{"formula": "gaseous MnCp(CO)(SMe2)", "case": "name: carbonyl(cyclopentadienyl)(dimethyl sulfide)manganese", "xc": "r2SCAN-D4//ωB97X-D3(BJ)", "quintet–triplet electronic energy gap (E_Q − E_T) [eV]": 0.70}